Computed values

crystal, symmetry, theory, result
TiRhPt6, P4/mmm, r²SCAN, plasma frequency 3.29 eV; rms Fermi velocity 2.42 ×10⁵ m/s; resistivity times mean free path 12.4 ×10⁻¹⁶ Ω m²; lowest plasma frequency 3.11 eV; highest plasma frequency 3.60 eV; resistivity times mean free path along best axis 10.3 ×10⁻¹⁶ Ω m²
Hg₃OsSc₄, No. 123, r²SCAN, plasma frequency 4.46 eV; rms Fermi velocity 4.85 ×10⁵ m/s; resistivity times mean free path 13.1 ×10⁻¹⁶ Ω m²; lowest plasma frequency 4.42 eV; highest plasma frequency 4.53 eV; resistivity times mean free path along best axis 11.4 ×10⁻¹⁶ Ω m²
NbMnS₅, No. 11, r²SCAN+rVV10, plasma frequency 1.73 eV; rms Fermi velocity 2.32 ×10⁵ m/s; resistivity times mean free path 44.3 ×10⁻¹⁶ Ω m²; lowest plasma frequency 0.53 eV; highest plasma frequency 2.83 eV; resistivity times mean free path along best axis 17.3 ×10⁻¹⁶ Ω m²
GaMoHf₂, No. 123, r²SCAN, plasma frequency 4.34 eV; rms Fermi velocity 5.08 ×10⁵ m/s; resistivity times mean free path 13.8 ×10⁻¹⁶ Ω m²; lowest plasma frequency 3.55 eV; highest plasma frequency 4.69 eV; resistivity times mean free path along best axis 11.7 ×10⁻¹⁶ Ω m²
PuNp₆N₁₂, No. 148, r²SCAN, plasma frequency 0.78 eV; rms Fermi velocity 1.22 ×10⁵ m/s; resistivity times mean free path 106 ×10⁻¹⁶ Ω m²; lowest plasma frequency 0.73 eV; highest plasma frequency 0.87 eV; resistivity times mean free path along best axis 93.7 ×10⁻¹⁶ Ω m²
GaHf₄Sb, No. 124, r²SCAN, plasma frequency 3.19 eV; rms Fermi velocity 4.45 ×10⁵ m/s; resistivity times mean free path 23.7 ×10⁻¹⁶ Ω m²; lowest plasma frequency 2.47 eV; highest plasma frequency 4.29 eV; resistivity times mean free path along best axis 14.4 ×10⁻¹⁶ Ω m²
Nb₅O₉, No. 2, r²SCAN, plasma frequency 0.92 eV; rms Fermi velocity 1.52 ×10⁵ m/s; resistivity times mean free path 93.8 ×10⁻¹⁶ Ω m²; lowest plasma frequency 0.76 eV; highest plasma frequency 1.06 eV; resistivity times mean free path along best axis 72.8 ×10⁻¹⁶ Ω m²
Zr5Co4Pt, P4/mmm, r²SCAN, plasma frequency 3.62 eV; rms Fermi velocity 3.31 ×10⁵ m/s; resistivity times mean free path 13.9 ×10⁻¹⁶ Ω m²; lowest plasma frequency 2.04 eV; highest plasma frequency 4.19 eV; resistivity times mean free path along best axis 10.4 ×10⁻¹⁶ Ω m²
ScMn₂Ba₃O₉, No. 194, r²SCAN+U, plasma frequency 0.87 eV; rms Fermi velocity 1.04 ×10⁵ m/s; resistivity times mean free path 72.8 ×10⁻¹⁶ Ω m²; lowest plasma frequency 0.86 eV; highest plasma frequency 0.88 eV; resistivity times mean free path along best axis 72.6 ×10⁻¹⁶ Ω m²
Cs2Lu2Sb2S, I4/mmm, r²SCAN+rVV10, plasma frequency 1.10 eV; rms Fermi velocity 2.57 ×10⁵ m/s; resistivity times mean free path 135 ×10⁻¹⁶ Ω m²; lowest plasma frequency 0.54 eV; highest plasma frequency 1.29 eV; resistivity times mean free path along best axis 111 ×10⁻¹⁶ Ω m²
ordered Hf₀.₂₅Zr₀.₇₅Ru, No. 47, r²SCAN, plasma frequency 4.63 eV; rms Fermi velocity 8.00 ×10⁵ m/s; resistivity times mean free path 18.7 ×10⁻¹⁶ Ω m²; lowest plasma frequency 4.55 eV; highest plasma frequency 4.69 eV; resistivity times mean free path along best axis 18.3 ×10⁻¹⁶ Ω m²
NiLa₄, No. 87, r²SCAN, plasma frequency 2.70 eV; rms Fermi velocity 3.04 ×10⁵ m/s; resistivity times mean free path 22.0 ×10⁻¹⁶ Ω m²; lowest plasma frequency 2.68 eV; highest plasma frequency 2.75 eV; resistivity times mean free path along best axis 20.1 ×10⁻¹⁶ Ω m²
Pt₄Pd₅Nb₂Hf, No. 139, r²SCAN, plasma frequency 4.06 eV; rms Fermi velocity 4.96 ×10⁵ m/s; resistivity times mean free path 16.2 ×10⁻¹⁶ Ω m²; lowest plasma frequency 3.05 eV; highest plasma frequency 4.48 eV; resistivity times mean free path along best axis 13.5 ×10⁻¹⁶ Ω m²
Sn₂RuSr, No. 11, r²SCAN, plasma frequency 2.97 eV; rms Fermi velocity 4.20 ×10⁵ m/s; resistivity times mean free path 24.6 ×10⁻¹⁶ Ω m²; lowest plasma frequency 2.55 eV; highest plasma frequency 3.32 eV; resistivity times mean free path along best axis 19.2 ×10⁻¹⁶ Ω m²
AlIr₄Sr₂Ge₃, No. 115, r²SCAN, plasma frequency 3.90 eV; rms Fermi velocity 5.30 ×10⁵ m/s; resistivity times mean free path 17.6 ×10⁻¹⁶ Ω m²; lowest plasma frequency 2.88 eV; highest plasma frequency 4.32 eV; resistivity times mean free path along best axis 14.4 ×10⁻¹⁶ Ω m²
Pt₂NiY₂, No. 71, r²SCAN, plasma frequency 3.52 eV; rms Fermi velocity 3.40 ×10⁵ m/s; resistivity times mean free path 15.6 ×10⁻¹⁶ Ω m²; lowest plasma frequency 3.21 eV; highest plasma frequency 4.04 eV; resistivity times mean free path along best axis 12.6 ×10⁻¹⁶ Ω m²
Pd₂La₂SiAs, No. 187, r²SCAN, plasma frequency 3.11 eV; rms Fermi velocity 4.62 ×10⁵ m/s; resistivity times mean free path 26.7 ×10⁻¹⁶ Ω m²; lowest plasma frequency 0.86 eV; highest plasma frequency 3.76 eV; resistivity times mean free path along best axis 18.8 ×10⁻¹⁶ Ω m²
TiSb₂, No. 62, r²SCAN, plasma frequency 1.67 eV; rms Fermi velocity 3.33 ×10⁵ m/s; resistivity times mean free path 65.3 ×10⁻¹⁶ Ω m²; lowest plasma frequency 1.45 eV; highest plasma frequency 1.85 eV; resistivity times mean free path along best axis 48.3 ×10⁻¹⁶ Ω m²
CuRhZrY, No. 216, r²SCAN, plasma frequency 4.71 eV; rms Fermi velocity 4.61 ×10⁵ m/s; resistivity times mean free path 10.6 ×10⁻¹⁶ Ω m²
AlMo₁₄W, No. 123, r²SCAN, plasma frequency 4.35 eV; rms Fermi velocity 4.93 ×10⁵ m/s; resistivity times mean free path 14.0 ×10⁻¹⁶ Ω m²; lowest plasma frequency 4.34 eV; highest plasma frequency 4.37 eV; resistivity times mean free path along best axis 13.9 ×10⁻¹⁶ Ω m²
IrNi₅Fe₂, No. 55, r²SCAN, plasma frequency 4.53 eV; rms Fermi velocity 4.54 ×10⁵ m/s; resistivity times mean free path 13.4 ×10⁻¹⁶ Ω m²; lowest plasma frequency 4.25 eV; highest plasma frequency 4.80 eV; resistivity times mean free path along best axis 11.4 ×10⁻¹⁶ Ω m²
MnNi2Pt3, Cmmm, r²SCAN, plasma frequency 4.25 eV; rms Fermi velocity 3.62 ×10⁵ m/s; resistivity times mean free path 12.7 ×10⁻¹⁶ Ω m²; lowest plasma frequency 3.58 eV; highest plasma frequency 4.73 eV; resistivity times mean free path along best axis 10.4 ×10⁻¹⁶ Ω m²
NbYGe, No. 139, r²SCAN, plasma frequency 3.47 eV; rms Fermi velocity 4.01 ×10⁵ m/s; resistivity times mean free path 17.9 ×10⁻¹⁶ Ω m²; lowest plasma frequency 1.81 eV; highest plasma frequency 4.06 eV; resistivity times mean free path along best axis 13.5 ×10⁻¹⁶ Ω m²
Rh₂Ni₆Cr, No. 12, r²SCAN, plasma frequency 4.36 eV; rms Fermi velocity 2.65 ×10⁵ m/s; resistivity times mean free path 7.96 ×10⁻¹⁶ Ω m²; lowest plasma frequency 3.94 eV; highest plasma frequency 4.65 eV; resistivity times mean free path along best axis 7.47 ×10⁻¹⁶ Ω m²